wurtzite GaN, Mn_Ga–V_N complex, charge -1, spin 2, about C1 symmetry, nucleus: N with 4 Ga at 1.92 to 1.96 Å, 3.64 Å from the atom with the most spin / HSE06 hybrid DFT (remark: may be spin-contaminated) / net p spin on the atom (in its PAW sphere): -0.013 electrons
monoclinic HfO2 (P21/c), In on Hf's site next to interstitial H, charge +1, spin 1/2, about C1 symmetry, nucleus: O with 2 Hf at 2.06 to 2.09 Å and 1 In at 2.07 Å, 2.72 Å from the atom with the most spin / HSE06 hybrid DFT / net p spin on the atom (in its PAW sphere): 0.028 electrons
monoclinic ZrO2, Os_Zr center, charge 0, spin 1, about C1 symmetry, nucleus: O with 3 Zr at 2.07 to 2.15 Å, 2.81 Å from the atom with the most spin / HSE06 hybrid DFT / net p spin on the atom (in its PAW sphere): 0.018 electrons
A-La2O3, Y_La–V_O complex, charge +1, spin 1/2, on the O site with 6 La at a mean 2.73 Å, about Cs symmetry, nucleus: O with 1 Y at 2.26 Å and 3 La at 2.37 to 2.50 Å, 3.65 Å from the atom with the most spin, mean of 2 alike / HSE06 hybrid DFT / net p spin on the atom (in its PAW sphere): 0.006 electrons
alpha-quartz SiO2 (P3221), B_Si–S_O complex, charge 0, spin 1/2, about C1 symmetry, nucleus: O with 2 Si at 1.61 to 1.62 Å, 2.93 Å from the atom with the most spin / HSE06 hybrid DFT / net p spin on the atom (in its PAW sphere): 0.021 electrons
c-BN, Mg_B–H_i complex, charge -1, spin 1/2, about C3v symmetry, nucleus: N with 3 B at 1.50 to 1.51 Å and 1 Mg at 1.85 Å, 2.0 Å from the atom with the most spin, mean of 3 alike / HSE06 hybrid DFT (remark: this charge is never the stable one) / net p spin on the atom (in its PAW sphere): 0.033 electrons
tetragonal TiSrO3 (I4/mcm), Tc_Ti center, charge +1, spin 1, about C1 symmetry, nucleus: O with 1 Tc at 1.97 Å, 1 Ti at 1.99 Å and 2 Sr at 2.69 to 2.70 Å, 1.97 Å from the atom with the most spin / HSE06 hybrid DFT (remark: some of the distortion may be the host's own) / net p spin on the atom (in its PAW sphere): 0.070 electrons
β-Si3N4, Pd_Si center, charge -3, spin 1/2, about C1 symmetry, nucleus: N with 3 Si at 1.72 to 1.77 Å, 4.73 Å from the atom with the most spin / HSE06 hybrid DFT / net p spin on the atom (in its PAW sphere): 0.006 electrons
wurtzite ZnO (P63mc), N_i center, charge 0, spin 1/2, about Cs symmetry, nucleus: O with 4 Zn at 1.95 to 1.98 Å, 2.99 Å from the atom with the most spin, mean of 2 alike / HSE06 hybrid DFT / net p spin on the atom (in its PAW sphere): 0.005 electrons
ordered Hf0.5Zr0.5O2 (Pc), Sr_Hf–Ti_Hf complex, polar orthorhombic phase, Hf and Zr in alternate (001) planes, charge -1, spin 1/2, about C1 symmetry, nucleus: O with 1 O at 2.07 Å, 2 Zr at 2.15 to 2.40 Å and 2 Hf at 2.16 to 2.27 Å, 2.07 Å from the atom with the most spin / HSE06 hybrid DFT (remark: this charge is never the stable one) / net p spin on the atom (in its PAW sphere): 0.314 electrons
α-Al2O3 (R-3c), Ca on Al's site next to Ge on Al's site, charge -1, spin 1/2, about C3 symmetry, nucleus: O with 4 Al at 1.82 to 2.00 Å, 4.23 Å from the atom with the most spin, mean of 3 alike / HSE06 hybrid DFT (remark: this charge is never the stable one) / net p spin on the atom (in its PAW sphere): 0.003 electrons
C (Fd-3m), Be on C's site next to Be on C's site, charge +1, spin 1/2, about Cs symmetry, nucleus: Be with 3 C at 1.80 to 1.86 Å and 1 Be at 1.84 Å, part of the defect, 1.8 Å from the atom with the most spin / HSE06 hybrid DFT / net p spin on the atom (in its PAW sphere): 0.056 electrons